DFT results

1. B2 Co2 Er1 [No. 70]: PBE energy of formation -0.53 eV per atom
2. Ba1 K1 Sb1 [No. 194]: an optimally tuned hybrid with spin-orbit coupling calculated band gap 0.96 eV
3. B5 Ti3 Zn2 [No. 63]: PBE shear modulus 120 GPa, Young's modulus 290 GPa
4. Cu1 Lu2 P1 S2 [No. 5]: r2SCAN energy of formation -1.67 eV per atom
5. In2 Se3 [No. 164]: HSE06 calculated band gap 0.61 eV [experimental value: In2 Se3 (α): band gap 1.2 eV]
6. EuPd2As2 [I4/mmm]: r2SCAN shear modulus 34 GPa, Young's modulus 91 GPa
7. Ge1 Se4 Sr2 [No. 40]: r²SCAN+rVV10 energy of formation -1.51 eV per atom
8. Cr2 Li5 O7 [No. 15]: r²SCAN+U+rVV10 energy of formation -2.16 eV per atom